[DFT-r2SCAN] La8Pt2Se2TeS3 (C2/m), -2.25% biaxial strain in the (100) plane, other dimensions held: density of states within about 0.4 eV of the Fermi energy = 0.599 states/eV per atom, strain energy = 17.50 meV per atom, average in-plane stress (tensile positive) = -4.794 GPa
[AM05] Cu-Zn-Al compound Cu3ZnAl2 (Imma, #74): density of states within about 0.4 eV of the Fermi energy = 0.187 states/eV per atom
[DFT-HSE06] Mg-Sc-Pd-Pt compound Mg2Sc2Pd3Pt9 (Fmm2, #42): density of states within about 0.4 eV of the Fermi energy = 0.630 states/eV per atom
[r2SCAN+rVV10] TaWMo2Se8 (P-6m2), +1.5% biaxial strain in the (0001) plane: density of states within about 0.4 eV of the Fermi energy = 0.196 states/eV per atom, strain energy = 6.290 meV per atom, average in-plane stress (tensile positive) = 3.229 GPa
[AM05] Sn4Ta4TeSe3 (I4mm), -2% biaxial strain in the (001) plane: density of states within about 0.4 eV of the Fermi energy = 0.518 states/eV per atom
[r2SCAN+D3(BJ)] tantalum platinum selenide TaPt3Se8 (C2/m, #12), uniaxial strain ∥ [001]: -0.8%: density of states within about 0.4 eV of the Fermi energy = 0.258 states/eV per atom, strain energy = 0.438 meV per atom, tension-positive uniaxial stress = -0.829 GPa
[OFR2] Pd5Al (Pmmn): density of states within about 0.4 eV of the Fermi energy = 0.840 states/eV per atom
[OFR2] HfTaNb2Ni4Si8 (I4mm, #107), ferromagnetic order: density of states within about 0.4 eV of the Fermi energy = 0.524 states/eV per atom, electron spin polarization in an energy window around EF = -8.26 %, largest local magnetic moment (spin contribution) = 0.313 μ_B
[r2SCAN+D3(BJ)] HfTaW6S12Se4 (Imm2, #44), P = 2 GPa: density of states within about 0.4 eV of the Fermi energy = 0.169 states/eV per atom
[DFT-r2SCAN] Co2BiSbO8 (Immm, #71): density of states within about 0.4 eV of the Fermi energy = 0.260 states/eV per atom
[DFT-PBEsol] Au9In4 (P-43m): density of states within about 0.4 eV of the Fermi energy = 0.205 states/eV per atom
[SOGGA] Fe-Mn-Ni compound Fe12Mn3Ni (Pm-3m, #221): density of states within about 0.4 eV of the Fermi energy = 1.225 states/eV per atom, electron spin polarization in an energy window around EF = 23.20 %, largest local magnetic moment (spin contribution) = 2.146 μ_B